Computed values

Task: estimate the r²SCAN result for FeTbC2 (Amm2).
Answer: density of states at the Fermi level 0.033 per eV per atom